Calculated properties

| formula | system | functional | remark | ν̃_harm [cm^-1] |
|---|---|---|---|---|
| a-SiO₂ surface at a coverage of 4.1 OH/nm² | band of the C-C stretch of CH3 bonded to C (mixed with the C-C stretch of CH2 bonded to C and Si; one mode per cell) at the reacting site after the step O-H* + Si(nPr)Cl3 → O-Si(nPr)Cl2* + HCl, 1.5 nm² per periodic cell | rev-vdW-DF2 | such values missed their lab check in r2SCAN+rVV10; one small patch, and a learned potential made the glass; the product may have lower forms | 1021 |